Q: What does DFT-r2SCAN give for beta1-potassium hexafluorouranate(IV)?
A: The bulk modulus is 53 GPa.

Task: estimate the mBEEF result for BaOsFeO₆ in P3̄1m (remark: doubtful: it includes the strain energy of another functional's geometry).
Answer: energy of formation -1.65 eV per atom

Task: estimate the PET-MAD-S 1.6 (machine-learned potential) result for CdHgSeTe in P4/nmm.
Answer: volume 26.1 Å³ per atom

Task: estimate the PBEsol+DMFT result for Fe₂Pt in P3̄m1.
Answer: largest lasting moment of a d shell in the paramagnet 2.555 μB and largest instantaneous moment of a d shell 2.767 μB